Crystal & Space group & Case & Method & Remark & Result \\
\hline
α-cristobalite SiO2(101) with 4.9 single silanols per nm² & - & band of the Si-O stretch of OH bonded to Si (mixed with the wag of SiH2 bonded to N and O; the lower in wavenumber of 2 such; 2 modes per cell) at the reacting site after the step O-SiMe3* + SiH2(NEt2)2 → O-SiH2(NEt2)* + SiMe3(NEt2) (earlier: SiMe3(NMe2) binds at O-H and loses NMe2 as HNMe2), 1.6 nm² cell & rev-vdW-DF2 & the product may have lower forms & mean bond length ⟨r⟩ of the stretching bonds 1.645 Å \\
cubic boron nitride & - & Fe$_{B}$, net magnetization 4 μB (q = +1), 5 μB (q = 0), metastable geometry for q = +1 & DFT-r2SCAN & a lower electronic state was found & mass-weighted lattice relaxation ΔQ between the +1 and 0 charge states 0.55 amu^½ Å; largest atomic displacement between the +1 and 0 charge states 0.05 Å \\
BCl(CH$_3$)$_2$ + HCl → BCl$_2$CH$_3$ + CH$_4$ (gas-phase protonolysis) & - & - & transition-state theory with Eckart tunneling on r2SCAN-D4//ωB97X-D3(BJ) & the same calculation in ωB97M-V missed its lab check on rates & decadic logarithm of the reaction rate constant in cm³ per molecule per second at 100 °C in the high-pressure limit -25.8; decadic logarithm of the reaction rate constant in cm³ per molecule per second at 200 °C in the high-pressure limit -23.2; decadic logarithm of the reaction rate constant in cm³ per molecule per second at 300 °C in the high-pressure limit -21.5; decadic logarithm of the reaction rate constant in cm³ per molecule per second at 400 °C in the high-pressure limit -20.2 \\
C & Fd-3m & Be on C's site next to interstitial H, charge 0, Cs symmetry, local vibrational mode: the highest of 3, an asymmetric C-H-Be stretch & DFT-r2SCAN & may depend on the cell's size and k-points & harmonic frequency shift on replacing the defect's hydrogen with deuterium -782.5 cm-1; harmonic frequency ratio r = ω(H)/ω(D) for deuterium substitution of the defect's hydrogen 1.366; isotopic shift Δω in the harmonic approximation (¹³C relative to ¹²C at a site 1.10 Å from the H of the defect) -4.5 cm-1 \\